First-principles data

baddeleyite-type hafnium oxide, defect pair of an O vacancy defect and a Mg-on-Hf substitution
functional: HSE
remark: the host may rearrange around Mg_Hf–v_O(+2)
metastable (+2/+1) defect level above the top of the valence band: 1.22 eV
metastable (+2/+1) defect level below the bottom of the conduction band: 4.47 eV

alpha-alumina, defect pair of H in an interstitial position and a N-on-O substitution
functional: HSE
metastable (+3/+2) defect level above the top of the valence band: 0.63 eV
metastable (+3/+2) defect level below the bottom of the conduction band: 7.48 eV
metastable (-1/-2) defect level above the top of the valence band: 5.35 eV
metastable (-1/-2) defect level below the bottom of the conduction band: 2.76 eV

monoclinic zirconia, defect pair of F in an interstitial position and a Sr-on-Zr substitution
functional: r²SCAN
remark: Sr_Zr–F_i can rearrange into a lower defect
metastable (-2/-3) defect level above the top of the valence band: 1.12 eV

beta-gallium oxide in C2/m, C-on-O substitution
functional: PBE0
metastable (+4/+3) defect level above the top of the valence band: 2.84 eV
metastable (+3/+2) defect level above the top of the valence band: 2.58 eV
metastable (+2/+1) defect level above the top of the valence band: 3.03 eV
metastable (+1/0) defect level above the top of the valence band: 2.29 eV

HfZrO4 (HZO) in Pc, defect pair of a Hf vacancy defect and a F-on-O substitution, atomically ordered alloy
functional: HSE
remark: the host may rearrange around F_O–v_Hf(0); F_O–v_Hf can rearrange into a lower defect
metastable (0/-1) defect level above the top of the valence band: 1.74 eV
metastable (0/-1) defect level below the bottom of the conduction band: 3.84 eV

α-quartz silica, Cu in an interstitial position
functional: HSE
metastable (+1/0) defect level above the top of the valence band: 6.47 eV
metastable (+1/0) defect level below the bottom of the conduction band: 1.32 eV